Calculated properties

Calculations on a Zn atom (bonded to 4 O; 3.86 Å from the defect) at an O vacancy holding one H (charge +1; as H on metal; the missing O was bonded to 2 Ga and 2 Zn; nearest metals Zn at 1.6 Å, Zn at 2.2 Å, Ga at 2.3 Å, Ga at 2.6 Å and Ga at 3.5 Å) in amorphous InGaZnO4 (cooled at 3 K/ps) with LAK on r2SCAN geometries (remark: such values missed their lab check; a learned potential made the glass) yield a ⁶⁷Zn quadrupolar coupling constant C_Q of 28.9 MHz. With HSE06 on r2SCAN geometries, we obtain for a Zn atom (bonded to 5 O and 1 H; to 6 O without the defect; 2.04 Å from the defect) at an O vacancy holding two H (charge 0; as two H on metals; the missing O was bonded to 1 Ga and 3 Zn; nearest metals Ga at 1.8 Å, Zn at 2.0 Å, Zn at 2.2 Å, Zn at 2.2 Å and Ga at 3.0 Å) in amorphous mixed oxide of indium, gallium and zinc in the atomic proportions 1:3:2 (remark: such values missed their lab check; a learned potential made the glass) a ⁶⁷Zn quadrupolar coupling constant C_Q of 11.8 MHz. Calculations on a Zn atom (bonded to 4 O; 2.52 Å from the defect) at interstitial H (charge +1; as a hydroxyl; nearest metals Zn at 2.5 Å, In at 2.5 Å, Zn at 2.8 Å, In at 2.8 Å and Zn at 2.8 Å) in amorphous mixed oxide of indium, gallium and zinc in the atomic proportions 1:3:6 with LAK on r2SCAN geometries (remark: such values missed their lab check; a learned potential made the glass; the sign means little, as η is near 1) yield a ⁶⁷Zn quadrupolar coupling constant C_Q of 27.9 MHz. Calculations on a Zn atom (bonded to 5 O at 2.00 to 2.24 Å) in amorphous mixed oxide of indium, gallium and zinc in the atomic proportions 5:1:6 (melt-quench model no. 4, without defects) with HSE06 on r2SCAN geometries (remark: such values missed their lab check; a learned potential made the glass) yield a ⁶⁷Zn quadrupolar coupling constant C_Q of 17.9 MHz. Calculations on a Zn atom (bonded to 4 O at 1.97 to 2.10 Å) in amorphous In-Ga-Zn oxide (In:Ga:Zn = 1:1:4) (defect-free, quenched sample 2) with r2SCAN with semicore states (remark: such values missed their lab check; a learned potential made the glass) yield a ⁶⁷Zn quadrupolar coupling constant C_Q of 21.2 MHz. With HSE06 on r2SCAN geometries, we obtain for a Zn atom (bonded to 4 O; 3.67 Å from the defect) at an O vacancy holding one H (charge +1; as H on metal; the missing O was bonded to 4 In; nearest metals In at 2.1 Å, In at 2.2 Å, In at 2.2 Å, In at 2.4 Å and Zn at 3.5 Å) in amorphous indium-zinc oxide (1:1 In:Zn) (remark: such values missed their lab check; a learned potential made the glass) a ⁶⁷Zn quadrupolar coupling constant C_Q of 22.6 MHz. Calculations on a Zn atom (bonded to 4 O; 3.89 Å from the defect) at an O vacancy holding one H (charge +1; as H on metal; the missing O was bonded to 1 In, 1 Ga and 2 Zn; nearest metals Ga at 1.7 Å, In at 2.2 Å, Zn at 2.9 Å, Zn at 3.0 Å and Zn at 3.0 Å) in amorphous In-Ga-Zn oxide (In:Ga:Zn = 3:1:2) with r2SCAN meta-GGA (remark: such values missed their lab check; a learned potential made the glass; includes a lasting rearrangement of the glass) yield a ⁶⁷Zn quadrupolar coupling constant C_Q of 13.5 MHz and an EFG asymmetry parameter η of 0.86. With HSE06 on r2SCAN geometries, we obtain for a Zn atom (bonded to 4 O at 1.99 to 2.04 Å) in amorphous mixed oxide of indium, gallium and zinc in the atomic proportions 1:1:2 (melt-quench model no. 3, without defects) (remark: such values missed their lab check; a learned potential made the glass) a ⁶⁷Zn quadrupolar coupling constant C_Q of 24.7 MHz.